Computed values

Crystal  Symmetry  System  Method  Remark  Result
perovskite gadolinium indate  -  (001) surface, 8.3 Å slab  HSE06  doubtful: it includes the strain energy of another functional's geometry  surface energy 1.3 J/m²
Co3Fe2Pd3  #156  -  SevenNet-0 (machine-learned potential)  without LO-TO splitting  highest zone-center phonon 275 cm⁻¹
As3B4In4P2Sb3  #42  -  MS2  -  density of states within about 0.4 eV of the Fermi level 0.067 states/eV per atom
CdZn4SeTe4  Imm2  (100) surface, 8.6 Å film  BEEF-vdW  -  ionization energy 5.6 eV